With r2SCAN+rVV10 on rescaled r2SCAN geometries, we obtain for the C–vacancy complex in Ta [P4₂/mnm, No. 136] (the lowest of the inequivalent Ta sites, vacancies in equilibrium, under 1 bar each of CH4 and H2, if no compound forms) (remark: not checked against measurements) a log10 of the carbon solubility (atoms per host atom) at 100 °C of -34.1, a log10 of the carbon solubility (atoms per host atom) at 400 °C of -16.8 and a log10 of the carbon solubility (atoms per host atom) at 800 °C of -8.5.
Calculations on α-quartz SiO2(10-10) with 7.6 vicinal silanols per nm², after replacing 0.8 OH per nm² by Cl (1.31 nm² cell) with r2SCAN+rVV10 yield a mean net atomic charge (Bader) before modification, surface Si that gains 1 added Cl neighbors of 3.36 e, a final-state mean Bader charge of surface silicon bonded to 1 added Cl of 3.30 e, a pre-modification average Si–O back-bond distance (bonds that remain unbroken) at surface Si sites that bind 1 added Cl of 1.612 Å and a ⟨d(Si–O)⟩ of the intact back bonds after modification for surface Si bonded to 1 of the added Cl atoms of 1.604 Å.
Calculations on the (N_Ge–Al_Ge) defect complex in Ge (net spin 0 μB at charge 0 and 1 μB at charge -1) with r2SCAN meta-GGA (remark: one charge is never the lowest (negative U); the carrier changes its orbital on the way; such barriers missed their lab check, and real ones can be far lower) yield a classical barrier to hole trapping by the defect in charge state -1, from configuration-coordinate curves of 0.01 eV.
Calculations on the aqueous cleavage of the Si-O bond of the silicon oxynitride cluster model Si(NH₂)₂(OH)-OSiH₃ by F⁻ with NH₄⁺ (3 further explicit waters, etchant at 1 mol/L, its parts already together, associative path) with ωB97M-V/SMD//B3LYP-D4 (remark: this method missed its lab check; probably overstates the barrier, as another protonated group would leave first) yield a contribution of the gas-phase electronic energy to Δ‡G at T = 25 °C of 178.1 kJ mol⁻¹, a continuum solvation contribution to the Gibbs energy of activation at 25 °C of -90.1 kJ mol⁻¹, a zero-point correction to the Gibbs free energy barrier at 25 °C of -11.4 kJ mol⁻¹, a ΔH‡_thermal (25 °C, excl. ZPE) of 1.7 kJ mol⁻¹ and an entropic barrier −TΔS‡ at 25 °C of -5.0 kJ mol⁻¹.
Calculations on a germanium vacancy close to the Ge(001)/GeO₂ interface (0.9 Å into the Ge from interface 1, at a site bonded to 2 Ge + 2 O) with HSE06 hybrid DFT (remark: one site in one model; one charge is only metastable; the defect moves or rebonds away from this site; includes a wider rearrangement of the stack; not converged with the cell's size; this method missed its lab check; includes rebonding) yield a mass-weighted displacement ΔQ between charge states -2 and -4 of 24.6 amu^½ Å.
With rev-vdW-DF2, we obtain for Ge single adatom on wurtzite-structure ZnO (101̄0), no adsorbates (remark: not checked against measurements; the adatom is metastable, as it's lower once it enters or rearranges the surface) an adatom binding energy relative to the free atom (negative = bound) of -2.873 eV.
Calculations on the •Si≡O3 defect near the interface of SiO₂ on Si-strained Si₀.₇₅Ge₀.₂₅(110) (4.3 Å into the amorphous SiO2 from interface 2, total charge 0, reaction: Si• + HCl → Si-Cl + H) with LC-ωPBE (remark: one path at one site in one model; an end point may not be fully relaxed; a higher saddle may be missing; not checked against measurements) yield a forward barrier height of 1.19 eV and an E_TS − E_FS of 2.10 eV.
With HSE06 hybrid DFT, we obtain for a Tc_Si center in beta-Si₃N₄ (net spin 0 μB at charge -3 and 1 μB at charge -4, in a metastable form at charge -4) (remark: one charge is never the lowest (negative U); an unsure charge correction) a mass-weighted displacement ΔQ between charge states -3 and -4 of 2.76 amu^½ Å and a maximum atomic displacement between charge states -3 and -4 of 0.27 Å.
Calculations on an unbroken Hf-O bond near the interface of monoclinic HfO₂(001) on top of amorphous SiO₂ (0.3 Å into the monoclinic HfO2 from interface 1, total charge 0, reaction: Hf-O + H2S → Hf-SH + H-O) with r2SCAN + transition-state theory with a kT/h prefactor (remark: one path at one site in one model; not checked against measurements) yield a log10 of the zero-point-energy-corrected forward reaction frequency in Hz (s⁻¹) at 125 °C of 5.5, a log10 of the zero-point-energy-corrected forward reaction frequency in Hz (s⁻¹) at 400 °C of 8.7, a log10 of the ZPE-corrected reverse rate constant in s⁻¹ at 125 °C of 9.1 and a log10 of the ZPE-corrected reverse rate constant in s⁻¹ at 400 °C of 10.9.
Calculations on the reaction Si-N + HBr → Si-Br + H-N of one molecule with one Si-N bond in amorphous SiOCN containing 11 atomic percent hydrogen (modeled as Si₄₀O₄₀N₁₈C₁₀H₁₄) (at one 1.74 Å bond picked as typical, with the attacked Si bonded to 3 O and 1 N, and the leaving N to 1 H and 2 Si at angles of 107° and 139° to the bond, at the transition state) with r2SCAN+rVV10 (remark: the glass is a bond-switching model; the attacked bond doesn't fully break) yield a Bader charge on the attacked Si atom of 3.21 e, a q_Bader(leaving N) of -1.80 e, a Bader charge q of the Br from the incoming molecule of -0.45 e and a transferred-H Bader charge of 0.34 e.
With RPBE//rev-vdW-DF2, we obtain for the surface reaction AlH₂(CH₃)_ads → AlH₂_ads + CH₃_ads at the Al/Ru-terminated (110) surface of RuAl (remark: a bond is so stretched that an adsorbate may be little more than its pieces; the barrier may be far too high, as the path may not begin at the reactant's lowest pose; no saddle, as the path falls straight to the products) a peak energy of the proposed reaction pathway with respect to the adsorbed reactant of 1.38 eV.
With HSE06 on r2SCAN+rVV10 geometries, we obtain for Sc-substituted polar orthorhombic HfO₂ with Sc on 12.5% of cation sites and 3.12% of the O sites vacant to compensate it ((001) film at +2% biaxial strain, one quasi-random Hf28Sc4O62 cell, uniform polarization reversal through the tetragonal structure) (remark: the tetragonal structure is distorted) a theoretical E_gap (at the transition state) of 5.54 eV.
Calculations on COOH adsorbed on Rh(211) precovered with 1.7 (Cp) per nm² (1.78 nm² cell) with rev-vdW-DF2 (remark: the search may have missed a lower arrangement of the layer) yield a shortest O–Rh bond length between adsorbate and surface of 2.15 Å, a shortest C–Rh bond length between adsorbate and surface of 1.96 Å, a length of the longest O-C bond within the adsorbed species of 1.35 Å and an O–H bond length in the adsorbate of 0.98 Å.
Calculations on the reaction SiH₂I₂* → SiH₂I* + I* on Si-terminated MnP-type RhSi(011) (axes b < a < c) precovered with 12.6 Si per nm² (1.58 nm² cell) with r2SCAN+rVV10//rev-vdW-DF2 (remark: the same calculation in rev-vdW-DF2 missed its lab check on clean surfaces' barriers; the search may have missed a lower arrangement of the layer) yield a barrier height from the adsorbed reactant to the transition state of 0.27 eV, a reverse barrier height, E_b,rev, from products at infinite separation on the surface of 1.44 eV and an E_TS − E(gas-phase reactant) of -0.39 eV.
Calculations on the silicon nitride wet-etch step in which aqueous H₃O⁺ breaks the Si-N bond of the model cluster Si(NH₂)₃-NH₂ by acid hydrolysis (2 further explicit waters, etchant at 1 mol/L, associative path) with ωB97M-V/C-PCM//B3LYP-D4 (remark: this method missed its lab check) yield a G(reactant complex) − G(separated reactants) at 25 °C of -38.2 kJ mol⁻¹, a free energy of the Si–O bond-forming transition state TS1 relative to the isolated reactants at 25 °C of -31.0 kJ mol⁻¹, a ΔG of the first intermediate (adduct) vs. separated reactants at 25 °C of -39.2 kJ mol⁻¹, a ΔG(separated reactants → TS2) at 25 °C with 3 H transfers in TS2 of -26.2 kJ mol⁻¹, a free energy of intermediate 2 (an adduct) with respect to the isolated reactants at 25 °C of -109.5 kJ mol⁻¹ and a TS3 free energy vs. free reactants (Si-N bond rupture, 25 °C) of -79.1 kJ mol⁻¹.
Calculations on an Os_Ti center in rutile (TiO₂) (net spin 1 μB at charge +3 and 2 μB at charge +2) with HSE06 hybrid DFT (remark: depends on the cell's size; such values missed their lab check) yield a relaxation energy in charge state +3, from the equilibrium geometry of charge state +2 of 0.79 eV, a Huang-Rhys parameter for charge state +3, from the relaxed geometry of charge state +2 of 16, an effective phonon frequency ħΩ for charge state +3 in the +3/+2 configuration coordinate diagram of 41 meV, a relaxation energy in charge state +2, from the equilibrium geometry of charge state +3 of 0.75 eV, a Huang-Rhys parameter for charge state +2, from the relaxed geometry of charge state +3 of 15 and an effective phonon frequency ħΩ for charge state +2 in the +3/+2 configuration coordinate diagram of 41 meV.